Simulation summary

At the PBEsol level, B1 MgO with 2 of its Mg atoms replaced by Al and 1 Mg site left vacant, in 16 formula units (most stable configuration found, fully relaxed, I4/mmm symmetry, pseudocubic a ≤ b ≤ c) (remark: the same calculation in PBEsol on the r2SCAN+rVV10 structure missed its lab check) shows an optical permittivity along a of 3.16, an optical permittivity along b of 3.14 and an optical permittivity along c of 3.14.
According to r2SCAN, Sn$_\text{Ga}$-V$_\text{In}$ in monoclinic InGaZnO$_4$ (space group P2/m, No. 10) (cations ordered, In site, first shell of 6 O with mean distance 2.19 Å, m$_{tot}$ = 2 μB at q = 0 and 1 μB at q = -1) (remark: one charge is never the lowest (negative U); the same atoms are lower as another defect; from an extrapolated curve; such barriers missed their lab check, and real ones can be far lower) has a classical capture barrier from the configuration-coordinate curves (electron capture at charge 0) of 0.78 eV, a Marcus capture barrier (electron capture at charge 0) of 0.94 eV, a classical capture barrier from the configuration-coordinate curves (hole capture at charge -1) of 0.01 eV and a Marcus capture barrier (hole capture at charge -1) of 0.02 eV.
According to DD-PBE0 on r2SCAN geometries, Ti interstitial in hydrogenated amorphous silicon carbonitride (a-SiCN:H, 39 at.% H) (q = +1 e, averaged over the simulation cells) (remark: not checked against measurements; the glass is a bond-switching model; an electronic state is unsure; a lower path may be missing; a saddle is unconfirmed) has a barrier to migrate 10 Å from its lowest site of 3.55 eV.
According to r2SCAN+rVV10//rev-vdW-DF2, Br* on Si-terminated tetragonal WSi$_2$(112) with additional Si preadsorbed at a coverage of 14.5 nm⁻² (cell cross-section 1.24 nm^2) (remark: the same calculation in rev-vdW-DF2 missed its lab check on clean surfaces; the search may have missed a lower arrangement of the layer) has an adsorption energy (negative if bound) of -3.45 eV and a change in adsorption energy from the clean surface (positive if weaker) of -0.03 eV.
According to PBEsol, tetragonal (P42/nmc) Hf0.25Zr0.75O2 with La on 12.5% of the cation sites and compensating vacancies on 3.12% of the O sites (stress-free, one quasi-random Zr21Hf7La4O62 cell) (remark: not checked against measurements; the tetragonal cell is distorted, and is tetragonal only on average) has a calculated band gap (counting any defect levels) of 3.8 eV.
According to one-shot HSE06 on r2SCAN+rVV10 orbitals and geometries, a free-standing (100) film of 6 cation layers cut from polar orthorhombic (Pca21) ZrO2 (polar axis c, 1×2 cell, bare, doped with 2 Sc for Zr and 1 O vacancy per 51 Å² cell, dopants in the second cation layer) (remark: not checked against measurements; includes a move of the O vacancy to the surface) has a solution energy (taking up bixbyite Sc2O3 and giving off monoclinic ZrO2) of 0.400 eV per Sc.
According to PBE0-D3(BJ)/SMD//B3LYP-D4, the reaction SiH$_2$(NH$_2$)(SiH$_3$) + H$_2$O$_2$ → SiH$_2$(NH$_2$)(OSiH$_3$) + H$_2$O in aqueous solution (solutes in molecular (undissociated) form, 1 M in pure water, implicit solvation only) (remark: checked against only a few measurements) has a Gibbs energy of reaction at 25 °C of -506.9 kJ/mol.
At the transition-state theory on rev-vdW-DF2//r2SCAN+rVV10 level, the reaction O-H* + Si2Cl6 → O-Si(SiCl3)Cl2* + HCl (first ligand exchange; SiCl3 = trichlorosilyl) on Si0.5Ge0.5(100), with OH on each dimer's Si and H on its Ge, on alternate sides of the row (1.22 nm² cell) (remark: r2SCAN+rVV10 missed its lab check on barriers; one random arrangement of the alloy) shows a log10 of the rate of crossing the barrier in s⁻¹ (from the gas at 1 Torr, per free site, 100 °C) of -1.9, a log10 of the rate of crossing the barrier in s⁻¹ (from the gas at 1 Torr, per free site, 200 °C) of -1.7, a log10 of the rate of crossing the barrier in s⁻¹ (from the gas at 1 Torr, per free site, 300 °C) of -1.5, a log10 of the rate of crossing the barrier in s⁻¹ (from the gas at 1 Torr, per free site, 400 °C) of -1.4, a log10 of the rate constant of crossing the barrier in s⁻¹ (from the adsorbed state, 100 °C) of 5.2 and a log10 of the rate constant of crossing the barrier in s⁻¹ (from the adsorbed state, 200 °C) of 6.6.
According to rev-vdW-DF2, solid Pb(C9H16NS2)2 (C9H16NS2 has SMILES CCN(C(=S)[S-])C1CCCCC1) (crystal of discrete molecules packed in P-1, 2 f.u. in the primitive cell) has a density of 1.860 g/cm³ and a lowest optical phonon wavenumber at Γ of 26 cm-1.
According to LAK on r2SCAN geometries, a Zn atom (bonded to 5 O; 3.98 Å from the defect) at an O vacancy (charge 0; the missing O was bonded to 2 In, 1 Ga and 1 Zn; nearest metals Zn at 1.6 Å, Ga at 1.7 Å, In at 2.4 Å, In at 2.6 Å and In at 3.5 Å) in amorphous In-Ga-Zn oxide (In:Ga:Zn = 2:3:1) (remark: such values missed their lab check; a learned potential made the glass) has a quadrupole coupling C_Q of ⁶⁷Zn of 38.2 MHz.
At the r2SCAN on HSE06 geometries level, Cl$_\text{O}$-Y$_\text{Zr}$ in m-ZrO$_2$ (charge +1, spin 1/2, on the O site with 3 Zr at a mean 2.09 Å, about C1 symmetry, nucleus: Zr with 7 O at 2.04 to 2.28 Å, 2.21 Å from the atom with the most spin) (remark: this charge is never the stable one; the isotropic part is numerically unsure by about 3 MHz; the isotropic part lacks core polarization; in a test radical the isotropic part was over 25% off the all-electron value) shows an isotropic ⁹¹Zr hyperfine coupling a of 6.41 MHz.
According to DD-PBE0 on r2SCAN+rVV10 geometries, perovskite BaTiO3 with 1 Si for Ti in 8 formula units (stress-free, space group Cm) (remark: not checked against measurements; functionals give different forms of the perovskite cell) has a calculated band gap of 4.1 eV.
At the r2SCAN level, a Ga atom (with a share of the trapped electrons; neighbours O at 1.89, 1.92 and 2.08 Å; nearest metal Ga at 2.54 Å; 1.28 Å from the defect) at an O vacancy with one H 2.9 Å away (charge -1; as H on metal; the missing O was bonded to 3 Ga; the metals nearest to the vacant site are Ga at 1.3 Å, Ga at 1.6 Å, Ga at 2.6 Å, Ga at 3.5 Å and Ga at 3.5 Å) in amorphous Ga2O3 (remark: not checked against measurements; a learned potential made the glass; metals trap two of the electrons; without the cell's charged background, about 0.2 eV higher per unit of positive charge; with the core hole its sign may differ) shows an initial-state Ga 1s binding-energy shift (relative to its element's mean in the defect-free film) of 0.01 eV and an initial-state Ga 1s binding-energy shift (relative to the same atom without the defect) of -0.35 eV.
According to r2SCAN, vanadium diffusing by the vacancy mechanism in hexagonal MoP (space group P-6m2, No. 187) (substitutional on the Mo site, paired with V_Mo) (remark: this method missed its lab check) has an activation energy of diffusion at a fixed vacancy concentration of 3.98 eV.
At the ωB97X-D3(BJ) level, gaseous SbCl2(OiPr)⁺ (doublet, cation of: dichloro(isopropoxo)antimony) (remark: the ion is at best metastable) shows a Hirshfeld charge on the Sb atom of 0.70 e, a least positive Hirshfeld charge on one Cl atom of -0.07 e, a most positive Hirshfeld charge on one Cl atom of -0.06 e, a Hirshfeld charge on the isopropoxo ligand of 0.43 e, a Hirshfeld spin population on the Sb atom of 0.01 and a lowest Hirshfeld spin population on one Cl atom of 0.00.
At the r2SCAN level, an ordered alloy with Mg on 1 of 16 Ge sites in Ge (space group Fd-3m) (neutral Ge15Mg cell of symmetry F-43m, in tension along [111], other stresses relaxed) shows a strain energy (at 15% tensile strain) of 130.7 meV/atom, a strain energy (at 17.5% tensile strain) of 170.6 meV/atom and a strain energy (at 20% tensile strain) of 210.7 meV/atom.
According to r2SCAN, W at the Σ3 (112)[1-10] symmetric tilt grain boundary in fcc Cu (one solute atom per 0.63 nm²) (remark: only its sign was checked against measurements) has a Rice-Wang change in the work of separation per solute atom (negative if embrittling) (solute left where the cleavage finds it) of 0.82 eV and a change in the work of separation per area (solute left where the cleavage finds it) of 0.21 J/m².
According to rev-vdW-DF2, CHCCCHCO* → CHCCCH* + CO* on Ir(100) (remark: this method missed its lab check) has an activation barrier from the adsorbed reactant of 0.36 eV.
According to r2SCAN + T-matrix and Boltzmann transport, B$_\text{O}$ in cubic MgO (space group Fm-3m, No. 225) (charge q = 0, 2S = 3, n$_{def}$ = 1×10²⁰ cm⁻³) (remark: this method missed its lab check; leaves out scattering by the defect's spin or reorientation) has a mean phonon-defect scattering rate (2 THz) of 0.076 ns⁻¹, a mean phonon-defect scattering rate (3 THz) of 0.48 ns⁻¹, a mean phonon-defect scattering rate (4 THz) of 1.9 ns⁻¹, a mean phonon-defect scattering rate (6 THz) of 18 ns⁻¹, a mean phonon-defect scattering rate (8 THz) of 140 ns⁻¹ and a mean phonon-defect scattering rate (12 THz) of 140 ns⁻¹.
According to r2SCAN, Re$_\text{C}$ in orthorhombic Si$_2$CN$_4$ (space group Aea2, No. 41) (remark: the spin is unsure) has a unpaired electrons (charge +3) of 0.0, a unpaired electrons (charge +2) of 1, a unpaired electrons (charge +1) of 0.0, a unpaired electrons (charge 0) of 1, a unpaired electrons (charge -1) of 0.0 and a unpaired electrons (charge -2) of 1.
At the DD-PBE0 on HSE06 geometries level, S$_\text{O}$-Ti$_\text{Hf}$ in monoclinic HfO$_2$ (charge -2, spin 1, on the O site with 3 Hf at a mean 2.08 Å, about C1 symmetry, nucleus: O with 2 Hf at 1.99 to 2.03 Å and 1 Ti at 2.19 Å, 2.19 Å from the atom with the most spin) shows an isotropic ¹⁷O hyperfine coupling a of 1.94 MHz, an axial ¹⁷O hyperfine coupling b (A∥ = a + 2b) of -0.55 MHz, a quadrupole coupling eQVzz/h of ¹⁷O of 1.17 MHz and a net spin on the atom (in its Voronoi cell) of 0.034 electrons.
At the r2SCAN+rVV10//rev-vdW-DF2 level, the reaction Al(N(CH3)2)2(acac)* → Al(N(CH3)2)(acac)* + N(CH3)2* on Al/Cu-terminated θ-CuAl2(101) (acac: acetylacetonate) (remark: this method puts whole depositions too far uphill) shows a reaction energy (each species adsorbed separately) of -0.38 eV.
At the harmonic transition-state theory on r2SCAN+rVV10//rev-vdW-DF2 level, Si$_3$H$_8$* + F* → SiH$_3$SiH$_2$SiH$_2$* + HF* on Si-terminated C54-TiSi$_2$(111) at a precoverage of 13.2 F/nm² (cell cross-section 1.36 nm^2) (remark: the same calculation in rev-vdW-DF2 missed its lab check on clean surfaces' barriers; the surface itself rearranges; the layer rearranges into a lower form than its reference; it may split as it lands; the layer has a lower arrangement that the search missed; the barrier may be too high, as the path starts above the reactants' lowest state; the search may have missed a lower arrangement of the layer; may include a further rebuilding of the surface; the layer is metastable; may be too fast, as any rise to the separated fragments isn't counted) shows a log10 of the forward rate constant in s⁻¹ (200 °C, per site at unit coverages) of -17.0, a log10 of the forward rate constant in s⁻¹ (300 °C, per site at unit coverages) of -12.0 and a log10 of the forward rate constant in s⁻¹ (400 °C, per site at unit coverages) of -8.4.
According to HSE06, interstitial H near the Si$_3$N$_4$/Si(111) interface (d = 5.8 Å into Si, interface 1, q = +1: bonded to 2 Si, q = -1: bonded to 1 Si, E$_F$ at VBM of Si, referenced to H$_2$ molecules) (remark: one site in one model; not checked against measurements) has a formation energy (charge +1) of 0.72 eV, a formation energy (charge 0) of 1.63 eV and a formation energy (charge -1) of 2.39 eV.